Formula & Space group & System & Theory & Remark & Result \\
\hline
Si(100)-(2×1), with one H on each dimer atom & - & band of the bend of CH bonded to two C (mixed with the C-C stretch of CH bonded to two C; the 2nd highest in wavenumber of 7 such; one mode per cell) at the reacting site after the step Si-H* + CoCp2 → Si-C5H5* + CoH(C5H5), 1.2 nm² cell & r2SCAN+rVV10 & the product may have lower forms & band composition (share of the assigned motion) 75 % \\
Mo at the coincidence interface of Cu(111) with Si-terminated 3C-SiC(111) & - & substituting on the most open Cu site, one solute atom per 0.72 nm², matched at 13:9 surface cells, rotated by 13.9°, SiC strained by -1.4% and -1.4% & DFT-r2SCAN & not checked against measurements; an idealized interface, with no sites tried inside the SiC & energy change on moving the solute from a substitutional site in bulk Cu to the segregation site -0.67 eV \\
reaction Ru(Me-amd)2(CO)2* → Ru(Me-amd)2(CO)* + CO* on Ru(0001) precovered with 3.8 NH per nm² & - & 1.59 nm² cell, Me-amd: N,N'-dimethylacetamidinate & RPBE//rev-vdW-DF2 & the clean surface was searched harder than the layer; it binds differently on the clean surface & E_TS(covered) − E_TS(clean), both relative to the gas phase 1.27 eV \\
the reaction Co(CH2CHCH2)(CO)3* → Co(CH2CHCH2)(CO)2* + CO* on Co(0001) & - & - & harmonic transition-state theory on r2SCAN+rVV10//rev-vdW-DF2 & the same calculation in rev-vdW-DF2 missed its lab check on barriers; a ligand is bound by another atom than usual; its magnetic state may differ from rev-vdW-DF2's; it probably has a faster way to split; the saddle is mainly another motion than the bond's breaking & log10 of the forward rate coefficient in s⁻¹ at 200 °C 9.8; log10 of the forward rate coefficient in s⁻¹ at 300 °C 10.3; log10 of the forward rate coefficient in s⁻¹ at 400 °C 10.6 \\
reaction Co(iPr-amd)2* → Co(CH3CH(CH2)NC(CH3)NCH(CH3)CH3)(iPr-amd)* + H* on Co/Si-terminated CoSi(100) precovered with 2.6 CH3 per nm² & - & 1.56 nm² cell, iPr-amd: N,N'-diisopropylacetamidinate & r2SCAN+rVV10//rev-vdW-DF2 & the same calculation in rev-vdW-DF2 missed its lab check on clean surfaces' barriers; the energy of spin polarization is rev-vdW-DF2's; the slab's lower magnetic state isn't used; may be bound too weakly, as this method favours another spin & apparent activation energy relative to the gas-phase reactant -1.81 eV \\
V_Si near the interface of Hf₀.₅Zr₀.₅O₂-capped SiO₂ on Si(001) & - & 1.7 Å into the Si from interface 1, the upper (001) face of Si against SiO2, at a site bonded to 4 Si & TASK & one site in one model; a metastable level in HSE06; a nearby site is lower; a lower state of another sort isn't counted; includes a wider rearrangement of the stack; not converged with the cell's size; the same calculation in HSE06 missed its lab check & E(-1/-2) − E_V, with E_V of Si 0.92 eV \\
interstitial hydrogen in amorphous indium aluminum oxide (In:Al = 2:1) & - & - & DD-PBE0 & a learned potential made the glass; not checked against measurements; in r2SCAN it would probably ionise first at some sites & standard deviation of the minimum single-jump activation energy across sites (H hopping among metals, charge -1) 0.35 eV \\
monoclinic HfO2 & P21/c & Ca on Hf's site next to W on Hf's site, charge -1, spin 1/2, about C1 symmetry, nucleus: Hf with 7 O at 2.03 to 2.33 Å, 3.4 Å from the atom with the most spin & PBEsol on HSE06 geometries & hardly checked against measurements for such a metal; the isotropic part lacks core polarization & A_iso(¹⁷⁷Hf) 6.01 MHz; dipolar ¹⁷⁷Hf hyperfine coupling constant T (A∥ = a_iso + 2T) 0.92 MHz \\
hafnon (hafnium silicate) & - & Cu_Hf defect, charge -1, spin 1, about C2v symmetry, nucleus: Hf with 8 O at 2.12 to 2.29 Å, 3.45 Å from the atom with the most spin, mean of 2 alike & DFT-HSE06 & hardly checked against measurements for such a metal; the isotropic part lacks core polarization & A_iso(¹⁷⁷Hf) -3.64 MHz; dipolar ¹⁷⁷Hf hyperfine coupling constant T (A∥ = a_iso + 2T) 0.18 MHz \\
amorphous WO3 & - & reaction W-O + H2S → W-SH + H-O of one molecule with one W-O bond, at one 2.02 Å bond picked as typical, with the attacked W bonded to 5 O, and the leaving O to 2 W at an angle of 170° to the bond & transition-state theory on r2SCAN+rVV10 & not checked against measurements; a learned potential made the glass; other bonds change too; its cells are open ones, with large voids; the search is unsure in glasses with a metal; rough, as the saddle's unstable mode wasn't resolved; the attacked bond doesn't fully break; no tunnelling or back reaction & log₁₀ of the elementary-step rate constant in s⁻¹ once the molecule has reached the bond, at 400 °C 3.3; common logarithm of the rate per bond in s⁻¹ at sorption equilibrium with 1 bar of gas at 400 °C 1.2; log₁₀ of the elementary-step rate constant in s⁻¹ once the molecule has reached the bond, at 900 °C 6.8; common logarithm of the rate per bond in s⁻¹ at sorption equilibrium with 1 bar of gas at 900 °C 2.8 \\
amorphous Ga-Zn oxide (Ga:Zn = 1:2) & - & Zn atom (bonded to 5 O; 3.81 Å from the defect) at an O vacancy holding two H (charge 0; as two H on metals; the missing O was bonded to 1 Ga and 3 Zn; nearest metals Ga at 1.7 Å, Zn at 2.2 Å, Zn at 2.4 Å, Zn at 2.5 Å and Zn at 3.3 Å) & DFT-r2SCAN & not checked against measurements; a learned potential made the glass; includes a lasting rearrangement of the glass; with the core hole its sign may differ & initial-state Zn 1s core-level shift (CLS) from the mean Zn binding energy in the defect-free film -0.30 eV; initial-state Zn 1s core-level binding energy shift relative to the same atom in the defect-free structure 0.18 eV \\
m-HfO₂(001) between two Ti₃AlC(001) contacts & - & Al atom (bonded to 11 Ti at 2.81 to 2.97 Å; 3.1 Å from the defect's centre; 4.1 Å into the electrode from the electrode's other outer plane) at a Ti vacancy (4.1 Å into the electrode from the electrode's outer plane) in a stack & r2SCAN ΔSCF & atoms' shifts narrowly missed their lab check; one small model of the interface; the stack's own moments are left out; the frozen core made Al's shifts 12% off in test molecules & Al 2p binding energy shift with respect to the average peak position within the electrode without the defect -0.17 eV \\
OsAl & Pm-3m & Ta migration by the vacancy mechanism, on Al's site, paired with a vacancy of Al & DFT-r2SCAN & not checked against measurements; in the lowest pair an atom of Os has filled the Al vacancy and left its own site empty & binding energy of the solute–vacancy pair (positive values mean binding) -0.02 eV \\
F-43m InP host with zirconium incorporated at 3.12% of the indium lattice positions (6.1×10²⁰ cm⁻³) & - & periodic array of neutral dopants, at the undoped r2SCAN+rVV10 lattice, site symmetry -42m, no spin-orbit coupling & LAK on r2SCAN geometries & not checked against measurements; another form is close in energy, and other methods may prefer it & net magnetisation per impurity atom 1 μB; magnetic moment of the zirconium atom 0.55 μB; magnetic moment on the atoms neighboring Zr -0.05 μB \\
zinc blende gallium arsenide & F-43m & Sn_Ga–As_Ga center, charge 0, spin 1/2, about Cs symmetry, nucleus: Ga with 4 As at 2.45 to 2.46 Å, 8.1 Å from the atom with the most spin, mean of 2 alike & DD-PBE0 on HSE06 geometries & the isotropic part lacks core polarization & isotropic hyperfine parameter a(⁶⁹Ga) 53.2 MHz; b(⁶⁹Ga) (axial hf term, A∥ = a + 2b) 0.83 MHz \\
acetic acid adsorbed on β-Si3N4(10-10) with 4.5 NH2 and 4.5 NH per nm² & - & coverage 0.76 per nm², intact & rev-vdW-DF2//r2SCAN+rVV10 & not checked against measurements & binding energy to the surface (negative if bound) -0.91 eV \\